Calculated properties

wurtzite-type GaN with lithium substituted on 2.08% and titanium on 4.17% of the cation sites, stress-free, one quasi-random Ga45Ti2LiN48 cell by r2SCAN (remark: not checked against measurements) → c-axis longitudinal speed of sound under open-circuit conditions 7.98 km s⁻¹
clean amorphous InGaZnO$_4$, N atom (in C2H6N; bonded to 2 C, and to Ga of the surface) of reacted Ti(NMe2)4 (split into C6H18N3Ti (on O and Zn) and C2H6N (on Ga)), coverage 0.86 per nm² by PBEsol ΔSCF on r2SCAN+rVV10 geometries (remark: not checked against measurements; one small patch, and a learned potential made the glass; other products may be lower) → N 1s XPS chemical shift vs. N bonded to 2 C and Ti in gas-phase Ti[N(CH3)2]4 0.78 eV
dissociation of SiClN(C(CH$_3$)(NCH$_3$))(CH$_3$)* into SiN(C(CH$_3$)(NCH$_3$))(CH$_3$)* and Cl* on Ni-terminated δ-Ni$_2$Si(100) (cell axes b < a < c) by harmonic transition-state theory on optB88-vdW//rev-vdW-DF2 (remark: the same calculation in rev-vdW-DF2 missed its lab check on barriers; the surface itself rearranges) → 200 °C forward rate constant, log10(k/s⁻¹) 9.8, 300 °C forward rate constant, log10(k/s⁻¹) 10.3, 400 °C forward rate constant, log10(k/s⁻¹) 10.6, log10 of the reverse rate coefficient in s⁻¹ per surface site at 300 °C, for unit coverages of the reacting species 9.7
the gas-phase reaction WH2Cp2 → WCp2 + H2 by CCSD(T)//PBE0-D3(BJ) (remark: not checked against measurements) → enthalpy of reaction at 298 K 183.0 kJ mol⁻¹
single Pt_Al defect 1.1 Å beneath the Al-terminated Al$_3$Ta(110) surface by r2SCAN+rVV10 on rescaled rev-vdW-DF2 geometries (remark: the same calculation in rev-vdW-DF2 missed its lab check on pure metals) → substitutional formation energy E$_{form}$ (Pt supplied by solid platinum, Al removed to solid aluminum) -0.60 eV, segregation energy relative to the equivalent site 4.0 Å below the surface (negative if this site is favored) -0.71 eV
antiparallel bilayer of PtSe2 on GaSe midway between AbbA BaC and AbbA CbA stacking, sites lettered from the bottom, anions in capitals, strained to a common lattice by optB86b-vdW (remark: not checked against measurements; sensitive to the choice of valence shells) → total energy minus that of the AbbA BaC structure 13.82 meV per unit cell, vertical distance between the nearest atomic planes of adjacent layers 3.202 Å
P on As's site in free-standing monolayer arsenene (buckled honeycomb) by HSE06 → charge state with the lowest formation energy at midgap E$_F$ 0.00 e, one and only stable charge state 0.00 e
β-Si3N4(0001) with 6.0 NH2 and 6.0 NH per nm², reaction N-Hf(NMe2)3* + NH3 + NH3 → N-Hf(NH2)(NMe2)2* + HNMe2 + NH3 (co-reactant's ligand exchange; following N-H* + Hf(NMe2)4 → N-Hf(NMe2)3* + HNMe2; the grafted Hf is bonded to one NH and one NH2 of the surface), 1.50 nm² cell by r2SCAN+rVV10 (remark: this method missed its lab check on barriers) → transition-state energy relative to the adsorbed state 1.10 eV, apparent activation energy (TS relative to the separated reactants) -0.02 eV, activation energy of the reverse reaction starting from the adsorbed products 0.52 eV, energetic span of the reaction path, desorption included (largest rise from any state to a later one) 1.30 eV
the gas-phase ion-pair formation e⁻ + InMe2(CH2Ph) → InMe(CH2Ph)⁺ + CH3⁻ + e⁻ by B2GP-PLYP-D3(BJ)//ωB97X-D3(BJ) (remark: not checked against measurements) → thermodynamic threshold energy at 0 K 8.35 eV
amorphous SiO$_2$ after drying, with exposed, strained Si and a free OH coverage of 1.4 per nm², HfCl4 adsorbed on a full inhibitor layer of butanethiol (bound by BuSH → C4H9S* + H*; 0.7 per nm²), 1.45 nm² cell by optB88-vdW//r2SCAN+rVV10 (remark: not checked against measurements; one patch of a glass that a learned potential made; the slab has a lower form) → ΔE$_{ads}$ for the molecularly adsorbed state (negative = stable) -1.05 eV
zincblende Ga$_{0.75}$Sc$_{0.25}$N with 33.3% Al cation substitution, stress-free, one quasi-random Ga20Al16Sc12N48 cell by HSE06 on r2SCAN+rVV10 geometries (remark: not checked against measurements) → VBM relative to wurtzite, aligned at the anions -0.11 eV, ΔCBM vs. wurtzite, anion alignment -0.29 eV
amorphous Al2O3 with 7.2 OH per nm², MoO2Cl2 adsorbed on a full inhibitor layer of bis(dimethylamino)dimethylsilane (bound by SiMe2(NMe2)2 + H* → SiC4H12N* + C2H7N; 1.8 per nm²), less one molecule per cell,, 1.11 nm² cell by ωB97M-V//r2SCAN+rVV10 (remark: not checked against measurements; includes a rearrangement of the surface; one patch of a glass that a learned potential made; the slab has a lower form) → ΔE$_{ads}$ for the molecularly adsorbed state (negative = stable) -1.40 eV
interstitial H in amorphous In-Ga-Zn oxide (In:Ga:Zn = 2:1:3), mean over samples, Fermi level at the conduction band minimum, against ½H2 by HISS (remark: a learned potential made the glass; not checked against measurements) → formation energy at the most stable site in charge state +1 -1.00 eV, minimum formation energy across sites in the -1 charge state, excluding non-hydride configurations at -1 0.36 eV
aqueous oxidation of the Si-H bond of Si(OSiH3)2(SiH3)-H (a cluster model of silicon's native oxide) by HO2⁻, 3 further explicit waters, etchant at 1 mol/L, multistep oxidation by PBE0-D3(BJ)/SMD//B3LYP-D4 (remark: this method missed its lab check; no saddle was found, so a constrained structure stands in for it; in ωB97M-V/SMD it lies below a neighboring minimum, so is no barrier from that side) → activation free energy from the separated reactants to the first transition state (Si–O bond formation) at 25 °C 23.2 kJ mol⁻¹
PtHg$_2$ (P4/mmm, tetragonal), r2SCAN structure by r2SCAN+SOC (remark: the lattice has imaginary phonons at 295 K in one or more functionals) → Fermi velocity averaged over the Fermi surface 10.9 ×10⁵ m/s
SiH(NMe2)3 adsorbed on fluorinated monoclinic ZrO2(-111), with 18.0 F per nm², coverage 0.75 per nm², intact by HSE06-D3//r2SCAN+rVV10 (remark: not checked against measurements; the surface is metastable, as it has a lower form) → energy of adsorption, negative when adsorption is favorable -1.03 eV
columbium (Im$\bar{3}$m, cubic), I$_\text{Nb}$ defect by RPBE + defect scattering theory → residual resistivity increase per at.% of defects, dilute limit 5.97 μΩ cm per at.%
gas-phase dissociative electron attachment e⁻ + Et2O → OEt + C2H5⁻, parent molecule: diethyl ether by ωB97M-V//ωB97X-D3(BJ) (remark: not checked against measurements; a structure keeps a stray imaginary mode) → thermodynamic threshold energy at 0 K 3.77 eV
gas-phase reaction B(OMe)3 + H2S → B(OMe)2(SH) + MeOH by ωB97M-V//PBE0-D3(BJ) (remark: not checked against measurements) → enthalpy of reaction at 298 K 70.0 kJ mol⁻¹, Gibbs free energy of reaction at 298 K and 1 bar 64 kJ mol⁻¹, Gibbs free energy of reaction at 500 K and 1 bar 59 kJ mol⁻¹, Gibbs free energy of reaction at 700 K and 1 bar 54 kJ mol⁻¹
zinc grain boundary diffusion in fcc aluminum at the Σ9 (221)[1$\bar{1}$0] symmetric tilt GB by PBEsol (remark: the same calculation in r2SCAN missed its lab check) → segregation energy from the energetically most favorable site in bulk aluminum (negative if exothermic) -0.14 eV
oxidation by aqueous HO$_2$⁻ of the Si-Si bond at a (100)-like SiH$_2$-Si edge site of the H-terminated Si10 cage model of silicon, 3 further explicit waters, etchant at 1 mol/L, multistep oxidation by ωB97M-V/SMD//B3LYP-D4 (remark: this method missed its lab check; the change with temperature is unreliable) → Gibbs free energy barrier at 80 °C (largest rise from the reactants or any preceding minimum) 55.1 kJ mol⁻¹, log10 of the Eyring rate constant per bond (s⁻¹) at 80 °C and 1 M etchant 4.7
titanium monosilicide (Pnma, orthorhombic), (201) surface plane, outer planes as cut: Si/Si/TiSi/Ti at depths of 0.0/0.3/0.9/1.5 Å, axes: 6.5 × 3.6 × 5.0 Å by RPBE//rev-vdW-DF2 (remark: not checked against measurements) → work function Φ 4.40 eV
substitutional defect Nb_W in an unsupported 2H-WSe$_2$ sheet one monolayer thick by r2SCAN+rVV10+SOC (remark: depends on the cell's size; a carrier spreads over the cell; such values missed their lab check) → transition level ε(0/1−) measured from the VBM 0.40 eV, transition level ε(0/1−) measured down from the CBM 1.01 eV, absolute (0/-1) transition level (vacuum level = 0) -4.69 eV
bare ruthenium(0001), reaction Si(OH)(OtBu)3 → Si(OtBu)3* + OH* (Si(OH)(OtBu)3 = tris(tert-butoxy)(hydroxy)silane), 1.01 nm² cell by rev-vdW-DF2//r2SCAN+rVV10 (remark: not checked against measurements) → reaction energy to the adsorbed products relative to the separated reactants (annealed surface) -1.57 eV
gas-phase dissociative electron attachment e⁻ + VO(OiPr) → V(OiPr) + O⁻ by CCSD(T)//ωB97X-D3(BJ) (remark: not checked against measurements; some of this molecule's thresholds have a large triples correction) → thermodynamic threshold energy at 0 K 5.32 eV
gaseous Hf(MeCp)Me⁻, doublet, anion of: methyl(methylcyclopentadienyl)hafnium by r2SCAN-D4//ωB97X-D3(BJ) → quartet–doublet electronic energy gap (E$_Q$ − E$_D$) 0.26 eV
CH3CH2CH2CH3 adsorbed on Al/Ni-terminated NiAl(110) by rev-vdW-DF2 (remark: this method missed its lab check) → E$_{ad}$ (negative = bound) -0.35 eV, formation energy relative to CH$_4$(g) and H$_2$(g) 1.60 eV
Si(111), with one H on each top Si atom, etch step (*Si)GeH(OH)2 → *Si(OH) + GeH(OH)(g) (GeH(OH) leaving), 1.15 nm² cell by rev-vdW-DF2//r2SCAN+rVV10 (remark: r2SCAN+rVV10 missed its lab check on desorption) → energy change on reaction to the separated products 0.96 eV
CH$_3$NC(CH$_3$)NCH$_2$ adsorbed on CsCl-type RuSi(110) with Ru/Si termination by optB88-vdW//rev-vdW-DF2 (remark: the same calculation in rev-vdW-DF2 missed its lab check) → E$_{ad}$ (negative = bound) -2.45 eV, formation energy E$_f$ with respect to gaseous CH$_4$, NH$_3$ and H$_2$ 3.58 eV
gas-phase reaction Zr(OMe)4 + NH3 → Zr(NH2)(OMe)3 + MeOH by ωB97M-V//PBE0-D3(BJ) (remark: not checked against measurements; the saddle lies below the separated products; the barrier from the reactants' complex may be much higher) → single-step enthalpy barrier at 298 K from separated reactants 40.4 kJ mol⁻¹, one-step free-energy barrier at T = 298 K and p = 1 bar, measured from the isolated reactants 82 kJ mol⁻¹, one-step free-energy barrier at T = 500 K and p = 1 bar, measured from the isolated reactants 109 kJ mol⁻¹, one-step free-energy barrier at T = 700 K and p = 1 bar, measured from the isolated reactants 136 kJ mol⁻¹
acid dissociation [Hf(C$_2$H$_5$NO$_2$)(OH)$_4$(H$_2$O)] ⇌ [Hf(C$_2$H$_4$NO$_2$)(OH)$_4$]⁻ + H$_2$O + H⁺ in aqueous solution, ligand, in any protonation state: glycinate by ωB97M-V/SMD//B3LYP-D4 with 12 explicit outer waters (remark: this method missed its lab check; the method's mean absolute error on like measurements is 1.6 log units) → pK_a at 25 °C 5.5, ΔG°_rxn(25 °C) 31.2 kJ mol⁻¹
stack of amorphous SiO2 on β-Ga2O3(010), interface 1 by TASK (remark: one small model of the interface; the same calculation in HSE06 missed its lab check) → valence band offset (VBM of β-Ga2O3 less that of amorphous SiO2) 0.62 eV, conduction band offset (CBM of amorphous SiO2 less that of β-Ga2O3) 3.66 eV